Relaxed structures from a DFT study of F on O's site in amorphous In-Ga-Zn oxide (In:Ga:Zn = 2:2:1)

They can include metastable forms and reference structures, such as a clean host or a free molecule. Learned potentials proposed many of the starting structures, and made any amorphous part.

A periodic cell (FGa28In28O97Zn14, charge -1), relaxed in r2SCAN:
168
Lattice="13.0333 0 0 0 13.0333 0 0 0 13.0333" pbc="T T T"
O 1.812 6.4 0.23
O 0.587 0.163 0.324
Zn 0.838 2.224 0.287
O 11.158 2.561 0.262
O 10.223 5.538 0.277
O 8.138 11.351 0.33
In 6.824 2.55 0.558
O 5.527 9.787 0.631
In 11.737 12.238 0.605
O 6.089 0.531 0.728
Zn 3.546 10.365 0.759
O 1.983 3.703 0.989
Zn 12.814 9.266 1.123
O 3.269 1.303 1.155
In 8.411 5.927 1.34
Ga 3.028 6.213 1.614
O 11.928 7.571 1.591
O 4.232 4.855 1.725
Ga 6.973 10.863 1.68
O 3.733 7.859 1.797
Ga 3.463 3.072 1.948
O 7.55 4.025 1.887
O 10.654 0.358 2.01
Ga 11.398 2.081 2.03
O 12.582 10.874 2.049
In 5.709 8.22 2.118
O 2.571 11.147 2.212
In 1.78 0.211 2.259
O 0.2 1.996 2.274
O 5.352 2.675 2.332
O 7.572 9.155 2.319
O 6.6 6.392 2.487
O 5.581 11.684 2.605
Ga 5.838 4.662 2.671
O 12.629 5.049 2.812
O 1.114 8.698 2.795
O 8.011 1.182 3.046
O 10.357 3.211 3.035
O 9.657 6.264 2.971
Ga 0.264 6.869 2.954
In 5.869 0.687 3.071
O 2.039 6.184 3.18
Ga 1.011 10.585 3.236
O 8.227 11.491 3.205
Zn 10.72 7.831 3.328
Ga 9.344 12.925 3.261
Zn 8.458 2.997 3.381
Ga 10.894 4.952 3.373
O 3.609 0.258 3.694
O 2.648 3.168 3.729
Zn 2.854 8.256 3.696
Zn 0.514 3.51 3.765
O 4.793 9.173 3.866
Ga 8.382 9.773 3.877
In 4.005 11.201 3.941
O 0.75 12.401 3.892
O 10.169 9.492 3.985
O 5.209 4.661 4.439
O 12.303 7.414 4.436
O 10.527 12.614 4.719
Zn 12.43 0.348 4.761
Zn 3.188 1.705 4.836
In 2.997 5.112 4.789
O 2.228 10.28 4.778
O 12.635 2.247 4.976
O 8.085 3.98 5.016
Zn 11.133 10.659 5.119
O 10.871 5.043 5.234
O 3.519 7.162 5.318
In 5.632 8.039 5.367
O 7.476 9.181 5.364
O 0.864 4.856 5.528
Ga 6.536 4.728 5.718
In 6.139 0.56 6.013
Ga 9.53 4.231 6.128
In 12.38 6.26 6.123
F 4.836 11.433 6.075
O 6.541 6.444 6.338
O 12.723 10.322 6.283
O 3.926 1.246 6.532
Ga 1.517 10.69 6.458
O 8.166 0.926 6.583
Ga 12.143 2.375 6.722
O 3.101 4.302 6.722
In 9.961 12.916 6.835
O 11.963 0.5 6.946
O 9.938 10.807 6.855
O 10.415 2.946 7.181
O 6.186 3.714 7.213
O 10.229 8.162 7.232
In 8.396 9.362 7.23
In 2.942 7.663 7.31
O 5.105 8.51 7.32
O 1.566 12.382 7.28
Ga 1.388 4.638 7.387
O 1.07 6.685 7.485
O 8.877 5.178 7.571
O 2.631 9.711 7.581
In 4.247 2.992 7.745
Ga 2.957 0.328 7.916
O 0.294 3.144 7.864
In 11.523 9.709 7.918
O 11.592 5.819 8.093
In 4.724 10.391 8.065
Ga 9.79 6.693 8.255
O 6.939 10.536 8.25
O 6.16 0.913 8.395
Ga 7.987 1.263 8.421
In 6.115 6.951 8.374
Zn 12.973 12.74 8.461
O 4.074 6.403 8.595
O 8.051 7.781 8.721
O 9.455 0.296 8.87
O 2.869 1.875 8.927
O 4.061 12.239 8.926
Ga 6.721 3.988 9.001
In 9.97 3.965 9.047
O 8.125 2.892 9.272
O 1.597 4.811 9.305
O 11.86 11.316 9.273
In 0.015 6.594 9.538
O 12.296 8.555 9.46
O 5.008 3.635 9.553
Ga 5.468 0.013 9.859
In 1.059 2.731 9.873
O 6.825 5.599 9.941
O 0.316 0.796 9.982
O 9.805 5.941 10.005
Ga 7.395 10.492 10.029
Ga 3.172 5.935 10.111
O 4.774 9.856 10.111
Zn 10.322 12.219 10.162
O 9.232 10.58 10.293
O 1.897 7.257 10.418
O 1.381 11.105 10.633
O 10.624 3.005 10.732
O 6.765 12.09 10.738
Zn 3.154 10.54 10.818
In 8.424 7.162 10.942
In 12.645 10.039 10.88
In 4.066 2.825 11.18
O 7.297 9.009 11.235
O 4.977 0.993 11.343
O 3.131 4.66 11.442
O 4.707 6.75 11.379
In 1.551 12.97 11.48
O 2.24 1.901 11.644
O 12.308 6.203 11.606
Ga 5.958 5.455 11.706
O 0.333 3.644 11.82
In 5.271 8.72 11.804
O 10.639 0.007 11.899
Ga 10.08 1.722 12.011
In 11.411 4.345 12.113
Ga 1.856 7.891 12.138
O 5.714 3.744 12.294
O 9.816 8.05 12.333
O 3.187 9.13 12.312
In 9.323 10.038 12.309
O 8.286 1.646 12.412
O 0.281 8.735 12.399
O 3.396 11.953 12.446
Zn 7.504 12.894 12.376
Ga 1.668 4.703 12.53
O 11.357 10.513 12.527
O 7.338 6.333 12.583
Ga 11.283 7.073 12.921
Ga 4.391 0.327 13.028

A periodic cell (FGa28In28O97Zn14, charge -1), relaxed in HSE06:
168
Lattice="13.0333 0 0 0 13.0333 0 0 0 13.0333" pbc="T T T"
O 1.825 6.389 0.218
O 0.585 0.176 0.321
Zn 0.813 2.24 0.299
O 11.166 2.575 0.261
O 10.239 5.537 0.267
O 8.13 11.322 0.331
In 6.808 2.555 0.541
O 5.533 9.753 0.638
In 11.745 12.244 0.609
O 6.072 0.545 0.719
Zn 3.567 10.361 0.759
O 1.985 3.697 0.983
Zn 12.842 9.252 1.139
O 3.257 1.304 1.151
In 8.42 5.886 1.316
Ga 3.023 6.206 1.616
O 11.931 7.568 1.585
O 4.221 4.844 1.719
Ga 6.989 10.839 1.698
O 3.736 7.84 1.826
O 7.543 4.002 1.88
O 10.656 0.357 2.013
Ga 11.388 2.085 2.026
Ga 3.456 3.07 1.954
O 12.612 10.884 2.029
In 5.705 8.209 2.13
In 1.793 0.195 2.235
O 2.59 11.143 2.216
O 0.183 2 2.277
O 5.346 2.668 2.325
O 6.599 6.376 2.4
O 7.554 9.145 2.361
Ga 5.832 4.662 2.649
O 5.608 11.676 2.617
O 12.621 5.051 2.825
O 1.106 8.701 2.811
O 9.654 6.249 2.945
In 5.869 0.68 3.049
O 10.348 3.211 3.029
Ga 0.259 6.862 2.962
O 8.008 1.161 3.088
O 2.033 6.179 3.181
Ga 1.028 10.597 3.232
O 8.258 11.471 3.203
Zn 10.715 7.816 3.326
Ga 9.354 12.916 3.273
Zn 8.451 2.986 3.388
Ga 10.887 4.946 3.375
O 3.643 0.247 3.671
O 2.655 3.17 3.734
Zn 2.854 8.248 3.698
Zn 0.511 3.505 3.771
O 4.8 9.165 3.876
Ga 8.378 9.765 3.904
In 4.019 11.197 3.944
O 0.762 12.425 3.864
O 10.158 9.466 4.01
O 5.216 4.684 4.415
O 12.299 7.4 4.439
Zn 12.436 0.366 4.748
O 10.544 12.606 4.724
Zn 3.206 1.685 4.811
In 2.998 5.119 4.789
O 2.226 10.303 4.776
O 12.62 2.259 4.992
O 8.085 3.981 5.028
Zn 11.115 10.642 5.141
O 10.866 5.051 5.231
O 3.515 7.163 5.326
In 5.627 8.069 5.396
O 7.476 9.188 5.397
O 0.873 4.86 5.53
Ga 6.527 4.732 5.708
In 6.179 0.582 5.997
Ga 9.533 4.244 6.133
In 12.396 6.246 6.112
F 4.817 11.385 6.068
O 6.516 6.447 6.33
O 12.722 10.308 6.3
O 3.919 1.242 6.52
Ga 1.517 10.674 6.464
O 8.195 0.919 6.583
Ga 12.138 2.388 6.739
O 3.103 4.32 6.717
In 9.98 12.915 6.842
O 9.935 10.82 6.872
O 11.961 0.521 6.963
O 10.423 2.986 7.208
O 6.152 3.71 7.189
In 2.948 7.652 7.311
O 10.198 8.213 7.285
O 5.107 8.508 7.342
In 8.386 9.382 7.261
O 1.566 12.36 7.29
Ga 1.396 4.65 7.391
O 1.089 6.674 7.489
O 8.884 5.196 7.565
O 2.636 9.689 7.572
In 4.213 2.98 7.719
Ga 2.962 0.312 7.894
O 0.288 3.173 7.868
In 11.524 9.726 7.935
O 11.605 5.895 8.07
In 4.717 10.38 8.084
Ga 9.793 6.704 8.249
O 6.931 10.527 8.279
O 6.185 0.885 8.385
Ga 7.999 1.245 8.417
In 6.118 6.938 8.367
Zn 12.976 12.746 8.471
O 4.075 6.418 8.607
O 8.028 7.777 8.734
O 9.468 0.297 8.869
O 2.839 1.861 8.886
O 4.074 12.24 8.906
Ga 6.682 3.957 8.975
In 9.911 3.971 9.064
O 8.099 2.884 9.247
O 1.617 4.8 9.306
O 11.861 11.321 9.287
O 4.984 3.577 9.523
In 0.01 6.625 9.528
O 12.328 8.588 9.461
Ga 5.472 0.012 9.849
In 1.07 2.733 9.858
O 6.796 5.565 9.9
O 0.308 0.818 9.989
O 9.792 5.946 9.987
Ga 3.151 5.92 10.094
O 4.765 9.88 10.131
Ga 7.382 10.493 10.056
Zn 10.323 12.227 10.177
O 9.215 10.597 10.32
O 1.887 7.24 10.424
O 1.377 11.135 10.657
O 6.757 12.097 10.748
O 10.576 3.036 10.751
In 8.435 7.18 10.93
In 12.66 10.053 10.889
Zn 3.151 10.562 10.86
In 4.072 2.828 11.177
O 7.286 8.999 11.237
O 4.955 0.988 11.328
O 3.153 4.663 11.438
O 4.735 6.755 11.392
In 1.535 12.999 11.479
O 2.249 1.912 11.624
O 12.288 6.215 11.582
Ga 5.979 5.453 11.679
O 0.339 3.657 11.812
In 5.265 8.719 11.797
O 10.642 0.028 11.915
Ga 10.072 1.736 12.028
In 11.423 4.352 12.103
Ga 1.856 7.884 12.136
O 5.72 3.742 12.271
O 9.825 8.064 12.318
O 3.188 9.12 12.316
In 9.344 10.045 12.313
O 8.284 1.641 12.439
O 0.296 8.749 12.399
Zn 7.498 12.884 12.395
Ga 1.691 4.69 12.521
O 7.397 6.275 12.534
O 11.364 10.539 12.514
O 3.386 11.961 12.463
Ga 11.28 7.074 12.915
Ga 4.378 0.339 13.016

A periodic cell (Ga28In28O98Zn14), relaxed in r2SCAN:
168
Lattice="13.0333 0 0 0 13.0333 0 0 0 13.0333" pbc="T T T"
Ga 4.279 0.34 0.044
O 0.418 0.246 0.134
Zn 0.71 2.264 0.212
O 11.104 2.579 0.201
O 1.799 6.4 0.23
O 10.293 5.604 0.308
O 8.152 11.353 0.337
In 6.786 2.618 0.406
In 11.627 12.273 0.492
O 6.069 0.568 0.617
O 5.544 9.734 0.633
Zn 3.59 10.399 0.855
O 1.962 3.635 0.953
Zn 12.954 9.365 1.213
In 8.427 5.911 1.31
O 3.234 1.129 1.428
Ga 3.015 6.228 1.613
O 11.991 7.66 1.614
Ga 6.978 10.786 1.644
O 7.549 3.995 1.816
O 4.156 4.829 1.76
O 3.736 7.86 1.824
O 12.964 11.148 1.9
In 1.41 0.091 2.04
O 10.591 0.345 1.953
Ga 11.319 2.086 1.972
Ga 3.408 3.014 1.953
In 5.728 8.172 2.127
O 0.114 1.955 2.216
O 5.343 2.672 2.225
O 7.604 9.111 2.312
O 6.592 6.332 2.436
O 2.776 11.292 2.392
O 5.588 11.661 2.51
Ga 5.805 4.62 2.624
In 6.049 0.659 2.762
O 12.619 5.039 2.794
O 1.153 8.813 2.858
O 10.317 3.23 2.982
O 9.65 6.284 2.953
Ga 0.243 6.861 2.955
O 8.034 1.166 3.156
O 2.007 6.211 3.17
O 8.188 11.479 3.219
Zn 8.431 3.021 3.335
Ga 10.879 4.959 3.339
Zn 10.713 7.848 3.297
Ga 9.35 12.877 3.255
Ga 1.214 10.66 3.352
O 2.654 3.07 3.748
Zn 2.891 8.265 3.712
Zn 0.463 3.484 3.787
O 4.857 9.146 3.865
O 10.209 9.552 3.895
Ga 8.399 9.756 3.873
O 0.901 12.496 3.988
In 4.247 11.212 4.131
O 4.846 0.448 4.426
O 5.17 4.596 4.404
O 12.29 7.433 4.419
O 10.534 12.595 4.692
Zn 12.467 0.321 4.825
Zn 3.471 1.755 4.815
In 2.967 5.109 4.762
O 12.532 2.242 4.935
O 2.347 10.337 4.884
O 8.041 3.979 4.978
Zn 11.145 10.616 5.146
O 10.85 5.043 5.202
O 3.517 7.149 5.307
In 5.649 8.049 5.402
O 7.528 9.133 5.364
O 0.826 4.85 5.479
Ga 6.485 4.7 5.692
Ga 9.485 4.256 6.077
In 12.346 6.272 6.099
O 4.933 11.363 6.172
O 6.51 6.409 6.331
O 12.74 10.328 6.294
In 5.818 0.165 6.394
O 7.85 0.702 6.522
Ga 1.539 10.696 6.53
O 3.878 1.247 6.661
Ga 12.058 2.372 6.683
O 3.034 4.29 6.69
In 9.844 12.904 6.735
O 9.932 10.799 6.832
O 11.873 0.493 6.909
O 10.306 2.899 7.103
O 6.14 3.684 7.188
O 10.226 8.164 7.232
In 2.928 7.639 7.303
In 8.389 9.365 7.256
O 1.514 12.398 7.335
Ga 1.321 4.639 7.352
O 1.039 6.686 7.443
O 5.079 8.471 7.352
O 8.854 5.181 7.543
O 2.579 9.668 7.666
O 0.21 3.147 7.821
In 4.183 3.05 7.769
In 11.524 9.702 7.92
Ga 2.854 0.365 8.037
In 4.67 10.385 8.049
O 11.568 5.811 8.061
Ga 9.784 6.683 8.246
O 6.922 10.519 8.265
Ga 7.874 1.218 8.363
In 6.102 6.926 8.368
Zn 12.871 12.748 8.427
O 6.063 0.856 8.506
O 4.046 6.348 8.578
O 8.052 7.759 8.724
O 9.384 0.295 8.753
O 2.813 1.954 9.005
In 9.928 3.934 8.98
Ga 6.701 3.972 8.962
O 3.939 12.242 9.034
O 8.087 2.846 9.196
O 1.501 4.833 9.274
O 11.818 11.311 9.282
In 0.008 6.591 9.512
O 12.27 8.548 9.472
O 5.002 3.635 9.551
O 0.298 0.825 9.915
In 0.956 2.786 9.853
O 6.823 5.579 9.904
O 9.8 5.892 9.994
Ga 7.337 10.461 10.042
Ga 5.369 12.983 9.97
Ga 3.167 5.983 10.129
O 4.753 9.879 10.124
Zn 10.231 12.208 10.066
O 9.18 10.572 10.279
O 1.887 7.294 10.42
O 10.625 3.016 10.666
O 1.336 11.078 10.658
O 6.712 12.05 10.786
In 8.445 7.151 10.925
In 12.598 10.025 10.9
Zn 3.12 10.533 10.855
In 3.974 2.816 11.115
O 4.689 6.754 11.35
O 7.277 8.979 11.251
O 4.878 0.996 11.393
O 3.06 4.656 11.396
In 1.52 12.976 11.391
Ga 5.953 5.464 11.648
O 12.327 6.226 11.584
O 2.207 1.868 11.727
O 10.53 0.009 11.804
O 0.284 3.672 11.796
In 5.232 8.723 11.805
Ga 10.049 1.747 11.932
In 11.348 4.405 12.046
Ga 1.819 7.91 12.148
O 5.617 3.779 12.238
O 8.255 1.663 12.334
O 9.852 8.05 12.291
In 9.283 10.011 12.287
O 0.218 8.716 12.446
O 3.154 9.148 12.379
Zn 7.527 12.885 12.355
Ga 1.639 4.704 12.533
O 7.36 6.279 12.539
O 3.321 11.941 12.505
O 11.311 10.499 12.556
Ga 11.371 7.154 12.915
